1. Si, substitutional tin impurity complexed with the chlorine interstitial: DFT-HSE06 (remark: Sn_Si–Cl_i(+1) is lower with its parts further apart) transition level above valence band (+1/0) 1.07 eV, transition level below conduction band (+1/0) 0.07 eV
2. rutile TiO2, diffusion of titanium-site aluminum via titanium vacancies, q=-5: CCSD(T) embedded in RPA+ (remark: The guest and the vacancy have formal charges of one sign, so they may repel, and be kept together only by the definition; this method missed its lab check) migration barrier (in all three dimensions) 1.89 eV
3. wurtzite InAs (space group P63mc), (11-20) surface, ending in InAs over InAs: r2SCAN+rVV10 tensile surface stress averaged over directions 0.4 N/m
4. alpha-quartz SiO2 (space group No. 154), carbon on the silicon site complexed with magnesium on the silicon site: DFT-HSE06 (remark: C_Si–Mg_Si(+2) can rearrange into a lower defect; the host may rearrange around C_Si–Mg_Si(+2); C_Si–Mg_Si can rearrange into a lower defect) net spin moment (charge +2) 2 μB
5. Ba2MoO5 (space group No. 1), (01-1) surface, terminated by O (out of BaO) over O, MoO, Ba (out of BaO) and O, from the bulk band edges: DFT-r2SCAN electron affinity 2.6 eV
6. monoclinic ZrO2 (space group No. 14), magnesium interstitial, at the chemical potential limit most favorable to the defect: r2SCAN with HSE06 band edges (remark: further charges may be stable) formation energy with Fermi level at valence band top (charge +2) -5.64 eV, formation energy with Fermi level at valence band top (charge 0) 3.90 eV
7. Cu2HgSnTe2S2 (space group No. 5), (001) surface, terminated by half a layer of Te over Cu: r2SCAN+rVV10 work function 5.5 eV
8. HfTe4 (space group No. 124), (101) surface, terminated by Te over Te and Hf: r2SCAN+rVV10 surface energy 0.5 J/m²
9. Zn3Ta2O8 (space group No. 15), (110) surface, terminated by 2 O over Zn, from the bulk band edges: DFT-HSE06 electron affinity 3.0 eV
10. LuV0.5Cr0.5O3 (space group No. 62), random alloy: r2SCAN+U mean nearest neighbour distances (V–O) 2.01 Å, mean nearest neighbour distances (Cr–O) 1.99 Å
11. Ag9GaS6 (space group P1): DFT-r2SCAN formation energy -0.3 eV per atom; vs measured: Ag9GaS6 (phase not stated): formation enthalpy = -393.9 kJ/mol (298 K, EMF)
12. CaCu3MnTi3O12 (space group Im-3), random alloy: r2SCAN+U volume 10 Å³ per atom
13. MgIr2O6 (space group No. 136), (110) surface, terminated by 2 O over O: DFT-r2SCAN outer atoms move out from slab middle (O) 0.07 Å
14. In2TiO5 (space group No. 62), tin on the indium site, Wyckoff position 4c at (0.17, 0.25, 0.74), growth conditions giving the defect its lowest formation energy: r2SCAN with HSE06 band edges formation energy with Fermi level at valence band top (charge +1) -3.06 eV, formation energy with Fermi level at valence band top (charge 0) 0.62 eV
15. AlSCl (space group No. 29): DFT-HSE06 computed layer band gap 5.83 eV
16. chalcopyrite BeGeP2, phosphorus self-interstitial, at the chemical potential limit most favorable to the defect: r2SCAN with HSE06 band edges formation energy with Fermi level in mid gap 3.81 eV